compound & symmetry & method & result \\
\hline
ThC$_{4}$ & P$\bar{3}$m1 & DFT-r2SCAN & highest Γ-point phonon frequency without LO–TO splitting 1457 cm-1; lowest optical phonon frequency 54 cm-1; RMS phonon frequency 793 cm-1 \\
HgCl$_{2}$·H$_{2}$O & P2$_{1}$ & r2SCAN+rVV10 & highest Γ-point phonon frequency without LO–TO splitting 3697 cm-1; Raman shift of the strongest line from 120 to 400 cm⁻¹ 315 cm-1; scattering efficiency S of the strongest band at Raman shifts from 120 to 400 cm⁻¹ 559.3 10⁻⁹ per cm and steradian; total Raman efficiency S$_{tot}$ in the 120–400 cm⁻¹ window without LO lines 732.3 10⁻⁹ per cm and steradian; peak area of the strongest Raman mode in the 120–400 cm⁻¹ region normalized to the area of the entire spectrum 31 % \\